* ScZrMoO6 in P42nm: r2SCAN+U and HSE06 max. longitudinal piezo coefficient e 0.22 C/m2, maximum longitudinal piezoelectric strain coefficient 1.1 pC/N, largest piezoelectric shear constant d 1.4 pC/N, abs(dh) 0.2 pC/N, highest longitudinal piezoelectric coefficient g 3.3 mV m/N, maximum piezoelectric coupling k² for the thickness mode 0.0 %
* Pb3ZrTi2O9 in Cm: DFT (r2SCAN) max. longitudinal piezo coefficient e 7.57 C/m2, highest longitudinal piezoelectric coefficient g 214 mV m/N, maximum piezoelectric coupling k² for the thickness mode 49.1 %, largest thickness-shear coupling k² 62.8 %
* potassium tetracyanocuprate(I) (K3Cu(CN)4) in R3c: DFT (r2SCAN) max. longitudinal piezo coefficient e 0.25 C/m2, maximum longitudinal piezoelectric strain coefficient 14.6 pC/N, largest piezoelectric shear constant d 27.4 pC/N, highest longitudinal piezoelectric coefficient g 282 mV m/N, maximum piezoelectric coupling k² for the thickness mode 3.8 %, largest thickness-shear coupling k² 10.2 %
* Ti3Ni4Bi4 in I-42m: DFT (r2SCAN) max. longitudinal piezo coefficient e 0.65 C/m2, maximum longitudinal piezoelectric strain coefficient 5.9 pC/N, largest piezoelectric shear constant d 10.3 pC/N, abs(dh) 0.0 pC/N, highest longitudinal piezoelectric coefficient g 22.4 mV m/N, maximum piezoelectric coupling k² for the thickness mode 0.9 %
* lutetium calcium oxyborate (Ca4LuO(BO3)3) in Cm: DFT (r2SCAN) max. longitudinal piezo coefficient e 0.78 C/m2, maximum longitudinal piezoelectric strain coefficient 6.1 pC/N, largest piezoelectric shear constant d 10.8 pC/N, abs(dh) 2.2 pC/N, highest longitudinal piezoelectric coefficient g 60.1 mV m/N, maximum piezoelectric coupling k² for the thickness mode 3.2 %
* sodium tetrathiostannate (Na4SnS4) in P-421c: DFT (r2SCAN) max. longitudinal piezo coefficient e 0.17 C/m2, maximum longitudinal piezoelectric strain coefficient 10.0 pC/N, largest piezoelectric shear constant d 22.9 pC/N, abs(dh) 0.0 pC/N, highest longitudinal piezoelectric coefficient g 139 mV m/N, maximum piezoelectric coupling k² for the thickness mode 1.1 %
* Zr2FePdSb2 in I-42d: DFT (r2SCAN) max. longitudinal piezo coefficient e 0.67 C/m2, maximum longitudinal piezoelectric strain coefficient 5.2 pC/N, largest piezoelectric shear constant d 13.2 pC/N, abs(dh) 0.0 pC/N, highest longitudinal piezoelectric coefficient g 19.8 mV m/N, maximum piezoelectric coupling k² for the thickness mode 0.8 %
* Zn5Te4Se in P3m1: r2SCAN+rVV10 and r2SCAN max. longitudinal piezo coefficient e 0.07 C/m2, maximum longitudinal piezoelectric strain coefficient 1.3 pC/N, largest piezoelectric shear constant d 2.7 pC/N, abs(dh) 0.3 pC/N, highest longitudinal piezoelectric coefficient g 15.3 mV m/N, maximum piezoelectric coupling k² for the thickness mode 0.1 %
* Li3NbO4 in I-43m: DFT (r2SCAN) max. longitudinal piezo coefficient e 0.06 C/m2, maximum longitudinal piezoelectric strain coefficient 0.3 pC/N, largest piezoelectric shear constant d 0.5 pC/N, abs(dh) 0.0 pC/N, highest longitudinal piezoelectric coefficient g 2.0 mV m/N, maximum piezoelectric coupling k² for the thickness mode 0.0 %
* zincblende beryllium oxide: DFT (r2SCAN) max. longitudinal piezo coefficient e 0.06 C/m2, maximum longitudinal piezoelectric strain coefficient 0.1 pC/N, largest piezoelectric shear constant d 0.2 pC/N, abs(dh) 0.0 pC/N, highest longitudinal piezoelectric coefficient g 2.3 mV m/N, maximum piezoelectric coupling k² for the thickness mode 0.0 %
* CrZrTaO6 in P42nm: r2SCAN+U and HSE06 max. longitudinal piezo coefficient e 0.46 C/m2, maximum longitudinal piezoelectric strain coefficient 1.5 pC/N, largest piezoelectric shear constant d 3.1 pC/N, abs(dh) 1.7 pC/N, highest longitudinal piezoelectric coefficient g 6.4 mV m/N, maximum piezoelectric coupling k² for the thickness mode 0.3 %
* AgZnInSe3 in Cm: r2SCAN+rVV10 and r2SCAN max. longitudinal piezo coefficient e 0.24 C/m2, maximum longitudinal piezoelectric strain coefficient 4.7 pC/N, largest piezoelectric shear constant d 8.8 pC/N, abs(dh) 0.4 pC/N, highest longitudinal piezoelectric coefficient g 49.3 mV m/N, maximum piezoelectric coupling k² for the thickness mode 0.7 %
* Ag2AlBSe4 in I-4: DFT (r2SCAN) max. longitudinal piezo coefficient e 0.32 C/m2, abs(dh) 0.0 pC/N, maximum e31,f of a clamped film 0.55 C/m2
* HfP2Se6 in R3: r2SCAN+rVV10 and r2SCAN max. longitudinal piezo coefficient e 0.08 C/m2, maximum longitudinal piezoelectric strain coefficient 2.2 pC/N, largest piezoelectric shear constant d 4.6 pC/N, abs(dh) 0.4 pC/N, highest longitudinal piezoelectric coefficient g 21.4 mV m/N, maximum piezoelectric coupling k² for the thickness mode 0.1 %
* La4O4Se2S in Amm2: DFT (r2SCAN) max. longitudinal piezo coefficient e 0.94 C/m2, maximum longitudinal piezoelectric strain coefficient 29.0 pC/N, largest piezoelectric shear constant d 73.6 pC/N, abs(dh) 1.0 pC/N, highest longitudinal piezoelectric coefficient g 98.4 mV m/N, maximum piezoelectric coupling k² for the thickness mode 3.0 %
* AgCuZnSiTe4 in I-4: r2SCAN+rVV10 and r2SCAN max. longitudinal piezo coefficient e 0.04 C/m2, maximum longitudinal piezoelectric strain coefficient 0.9 pC/N, largest piezoelectric shear constant d 2.4 pC/N, abs(dh) 0.0 pC/N, highest longitudinal piezoelectric coefficient g 7.6 mV m/N, maximum piezoelectric coupling k² for the thickness mode 0.0 %